Simulation summary

formula; space group; functional; result; lab value
Li2NiSi; F-43m; DFT (r2SCAN); "D_calc 3.67 g/cm3; energy relative to competing phases 37 meV atom⁻¹; atomisation energy per atom 3.46 eV atom⁻¹; DOS at the Fermi level 0.40 per eV per atom"; -
Na3MnI2Cl3; P2/m; r2SCAN+U; "D_calc 3.25 g/cm3; energy relative to competing phases 44 meV atom⁻¹"; -
Li2ScVSn2 intermetallic; P-3m1; DFT (r2SCAN); "D_calc 5.17 g/cm3; atomisation energy per atom 3.48 eV atom⁻¹; DOS at the Fermi level 0.29 per eV per atom"; -
rhodium thallium arsenide Rh4TlAs3; Imm2; DFT (r2SCAN); "D_calc 10.47 g/cm3; energy relative to competing phases 23 meV atom⁻¹; atomisation energy per atom 4.50 eV atom⁻¹; DOS at the Fermi level 0.34 per eV per atom"; -
sodium chromium chloride Na2CrCl4; P21/c; r2SCAN+U; "D_calc 2.52 g/cm3; energy relative to competing phases 4 meV atom⁻¹"; -
RbSbAsF7; P1; r2SCAN+D3; "D_calc 3.89 g/cm3; energy relative to competing phases 22 meV atom⁻¹"; -
lutetium sulfide Lu2S3; Pnma; r2SCAN+rVV10; "D_calc 7.39 g/cm3; energy relative to competing phases 27 meV atom⁻¹; atomisation energy per atom 5.99 eV atom⁻¹"; Lu2S3 (corundum, R-3c): density 6.26 g/cm³
MnZnAl intermetallic; I4mm; DFT (r2SCAN); "D_calc 5.74 g/cm3; atomisation energy per atom 2.91 eV atom⁻¹; DOS at the Fermi level 0.352 per eV per atom"; -
GeNF; Iba2; r2SCAN+rVV10; "D_calc 4.20 g/cm3; energy relative to competing phases 34 meV atom⁻¹; atomisation energy per atom 4.45 eV atom⁻¹"; -
TiFe3Co4 intermetallic; Im-3m; DFT (r2SCAN); "D_calc 7.92 g/cm3; energy relative to competing phases 28 meV atom⁻¹; atomisation energy per atom 4.94 eV atom⁻¹; DOS at the Fermi level 0.39 per eV per atom"; -
ordered Ba0.5Ca0.5Be2N2; P4/mcc; r2SCAN+rVV10; "D_calc 3.72 g/cm3; energy relative to competing phases 50 meV atom⁻¹; atomisation energy per atom 5.12 eV atom⁻¹"; -
LiSr2Fe2N3; C2/c; DFT (PBE); "D_calc 4.60 g/cm3; energy relative to competing phases -58 meV atom⁻¹; atomisation energy per atom 4.39 eV atom⁻¹"; -
yttrium thorium boride YThB4; P6/mmm; DFT (r2SCAN); "D_calc 7.84 g/cm3; energy relative to competing phases 36 meV atom⁻¹; atomisation energy per atom 6.36 eV atom⁻¹; DOS at the Fermi level 0.21 per eV per atom"; -
thallium lead fluoride Tl2PbF4; I4/mmm; DFT (PBE); "D_calc 7.02 g/cm3; energy relative to competing phases 0 meV atom⁻¹; atomisation energy per atom 3.66 eV atom⁻¹"; -
K2ZnPH; I4mm; DFT (r2SCAN); "D_calc 1.96 g/cm3; atomisation energy per atom 1.98 eV atom⁻¹"; -
Sr2MnTcO5; Ima2; r2SCAN+U; "D_calc 5.38 g/cm3; energy relative to competing phases 38 meV atom⁻¹"; -
barium tungsten copper phosphide Ba2WCu2P4; P42/nnm; DFT (r2SCAN); "D_calc 5.87 g/cm3; energy relative to competing phases -55 meV atom⁻¹; atomisation energy per atom 4.51 eV atom⁻¹"; -
Cs2NaP7; Cc; r2SCAN+rVV10; "D_calc 2.67 g/cm3; energy relative to competing phases 67 meV atom⁻¹; atomisation energy per atom 3.20 eV atom⁻¹"; -
HfTaNi4 intermetallic; P4/mmm; DFT (r2SCAN); "D_calc 12.30 g/cm3; energy relative to competing phases 73 meV atom⁻¹; atomisation energy per atom 5.84 eV atom⁻¹; DOS at the Fermi level 0.42 per eV per atom"; -
GdPd2Hg; Fm-3m; DFT (PBE); "D_calc 11.87 g/cm3; energy relative to competing phases 35 meV atom⁻¹; atomisation energy per atom 3.48 eV atom⁻¹; DOS at the Fermi level 0.56 per eV per atom"; -
KMgBr3; Pnma; DFT (r2SCAN); "D_calc 3.49 g/cm3; energy relative to competing phases 25 meV atom⁻¹; atomisation energy per atom 3.12 eV atom⁻¹"; -
strontium chromium technetium oxide Sr2CrTcO6; Cmc21; r2SCAN+U; "D_calc 5.61 g/cm3; energy relative to competing phases 64 meV atom⁻¹; DOS at the Fermi level 0.37 per eV per atom"; -
KLi2WO3F3; P21/m; r2SCAN+rVV10; "D_calc 4.34 g/cm3; energy relative to competing phases 34 meV atom⁻¹; atomisation energy per atom 5.17 eV atom⁻¹"; -
Ti7F27; P1; r2SCAN+U; "D_calc 2.31 g/cm3; energy relative to competing phases 16 meV atom⁻¹"; -